MgCa2S3 in P-3m1, #164 was studied in DFT (PBEsol), where its CBM effective mass equals 0.43 m_e.
F in R-3m (at 6 GPa) was studied in DFT-LDA, where its CBM effective mass equals 1.21 m_e.
SnSeO in P3_1, #144 ((0001)-plane biaxial strain: -1%) was studied in DFT (PBEsol), where its CBM effective mass equals 0.23 m_e.
Within r²SCAN+D3(BJ), Bi2Ge3O9 in P6_3/m, #176 ((11-20)-plane biaxial strain: -1.2%) is found to have a CBM effective mass of 0.94 m_e.
C18H8N4O2 in C2/m (+2% uniaxial strain along [100]) was studied in r²SCAN+D3(BJ) (remark: doubtful), where its CBM effective mass equals 1.44 m_e.
Within DFT (r2SCAN), MoAl6O12 in R-3, #148 (remark: doubtful) is found to have a CBM effective mass of 6.67 m_e.
Within DFT (r2SCAN), Ta2CaSb2O11 in Cm, #8 is found to have a CBM effective mass of 0.51 m_e.
Within DFT (r2SCAN), Pb2SnZnS4 in Pm is found to have a CBM effective mass of 0.52 m_e.
In2SeS in P-6m2, #187 ((0001)-plane biaxial strain: +2%) was studied in r²SCAN+D4, where its CBM effective mass equals 0.13 m_e.
Within DFT (PBEsol), tristrontium dibismuthide in R-3c, #167 is found to have a CBM effective mass of 0.10 m_e.
C3H5NTe2 in P-1, #2 (P = 4 GPa) was studied in DFT (r2SCAN), where its CBM effective mass equals 1.04 m_e.
CdBa2Sb2 in Cmc2_1, #36 was studied in mTASK, where its CBM effective mass equals 0.34 m_e.
Within DFT (PBEsol), bismuth niobate in Cmc2_1, #36 (remark: doubtful) is found to have a CBM effective mass of 0.77 m_e.
BiGaPt2Zr2 in I-42d, #122 ((110)-plane biaxial strain: -1%) was studied in hybrid DFT (HSE06), where its CBM effective mass equals 0.73 m_e.
Within SCAN, ZrMgLiNaSe4 in P2/m, #10 (under uniaxial strain of -0.5% in the [100] direction) is found to have a CBM effective mass of 0.49 m_e.
Within DFT (r2SCAN), In2CaSiO6 in Cc, #9 (P = 6 GPa) is found to have a CBM effective mass of 0.37 m_e.
InGa3Al4N8 in P3m1 (+1.5% uniaxial strain along [0001]) was studied in DFT (PBEsol), where its CBM effective mass equals 0.27 m_e.
Within DFT (PBEsol), SnTi2BaO6 in P4/mmm, #123 (remark: doubtful) is found to have a CBM effective mass of 0.61 m_e.
Within TASK, C6H6S6 in P2_1/c, #14 (P = 1.5 GPa) is found to have a CBM effective mass of 1.51 m_e.
C2Cl4N3P in Cmcm, #63 ((001)-plane biaxial strain: +0.5%) was studied in SCAN+rVV10 (remark: doubtful), where its CBM effective mass equals 5.09 m_e.
CuYS2 in R-3m, #166 was studied in hybrid DFT (HSE06), where its CBM effective mass equals 0.67 m_e.
ScY3O6 in R-3, #148 was studied in DFT (PBEsol), where its CBM effective mass equals 0.55 m_e.
GeBr3 in R-3 was studied in HSE06+D3, where its CBM effective mass equals 1.29 m_e.
S in P-1 (at 0.5 GPa) was studied in PBEsol+D3 (remark: doubtful), where its CBM effective mass equals 1.02 m_e.